First-principles data

Q: What does mBEEF give for F6LiNaTi (P312)?
A: The energy of mixing from Li2TiF6 and Na2TiF6 in the P-31m structure is 15.62 meV/atom.

Task: estimate the HSEsol result for ZnGe (P-1) (on the lattice of AlGe).
Answer: density of states within about 0.2 eV of the Fermi level 0.438 states/eV per atom and mean Fermi velocity 7.799 10⁵ m/s

Task: estimate the PBEsol result for TiSi3O8 (Cmmm) (remark: without LO-TO splitting).
Answer: top optical phonon 896 cm-1

Task: estimate the r2SCAN result for MoNi4 (I4/m).
Answer: density of states within about 0.4 eV of the Fermi level 1.037 states/eV per atom

Task: estimate the HSE06 result for EuGe4Ir4Sr (Cmmm).
Answer: bulk modulus 112 GPa

Task: estimate the PBEsol result for NbRhSi (F-43m).
Answer: computed band gap 0.43 eV

Task: estimate the GAM result for HfZrCdAg (P4mm).
Answer: density of states within about 0.2 eV of the Fermi level 0.477 states/eV per atom, mean Fermi velocity 4.635 10⁵ m/s, Drude plasma energy (mean over directions) 3.823 eV, Drude plasma energy (in the basal plane) 3.848 eV, Drude plasma energy (along c) 3.775 eV and resistivity times mean free path, ρλ (mean over directions) 18.17 10⁻¹⁶ Ω m²

Q: What does vdW-DF2 give for RuTa2W2 (I4/mmm)?
A: The density of states within about 0.2 eV of the Fermi level is 0.827 states/eV per atom.

Task: estimate the PET-OMat-S (machine-learned potential) result for Al2In3P2Sb3 (R3m) (+1.5% [1-100] uniaxial strain).
Answer: energy relative to the unstrained cell 1.037 meV/atom and uniaxial stress, positive in tension 0.766 GPa

Task: estimate the HSE06 result for Ca2LaO6Ta (R-3).
Answer: energy of formation -3.19 eV/atom

Task: estimate the HSEsol result for AsHf4N2Te (P-6m2).
Answer: volume 15.7 Å³/atom

Q: What does HSE06 give for Al4N3P (P3m1) (lattice fixed to that of Ga4N3P)?
A: The density of states within about 0.2 eV of the Fermi level is 0.024 states/eV per atom.

Task: estimate the LDA result for YCu3Si2 (Cmmm).
Answer: density of states within about 0.2 eV of the Fermi level 0.297 states/eV per atom

Task: estimate the LDA result for BrI2Mg3P (Pm) (remark: doubtful).
Answer: hole mass (harmonic mean over directions) 0.592 m_e

Task: estimate the r2SCAN result for KLiTe2Zn (P3m1).
Answer: hole mass (harmonic mean over directions) 0.480 m_e

Task: estimate the PBEsol+DMFT result for MnPb2 (I4/mcm) (remark: not the ground state).
Answer: largest lasting moment of a d shell in the paramagnet 3.636 μB and largest instantaneous moment of a d shell 3.751 μB

Q: What does r2SCAN+SOC give for GaLiMgZn2 (I-4m2)?
A: The energy of formation is -0.01 eV/atom.

Q: What does PBEsol give for Cs2PRb (Fm-3m)?
A: The lowest optical phonon at the zone centre (negative if imaginary) is 55.69 cm⁻¹ and the birefringence (extraordinary less ordinary index) is 0.000.

Q: What does PBEsol give for CuNiSb2 (P-3m1)?
A: The resistivity from phonons at 300 K (in the basal plane) is 7.376 μΩ cm, the resistivity from phonons at 300 K (along c) is 12.34 μΩ cm, the electron-phonon coupling constant λ is 0.296 and the electrons' mean free path at 300 K is 13.68 nm.

Task: estimate the PBEsol result for Al6As5GaP2 (R3m).
Answer: energy of formation -0.45 eV/atom

Q: What does HSE06 give for Sr4Te3 (R-3m) (-1% [11-20] uniaxial strain)?
A: The volume is 41.0 Å³/atom.

Task: estimate the PBEsol result for Hg2MgO3 (Immm).
Answer: energy of formation -1.01 eV/atom

Task: estimate the PBEsol result for MgNiPd2 (P4/mmm).
Answer: volume 13.7 Å³/atom

Q: What does PBEsol give for CdSSeZn (Cm) ((001) biaxial strain, ε = +0.5%)?
A: The lowest optical phonon at the zone centre (negative if imaginary) is 40.90 cm⁻¹.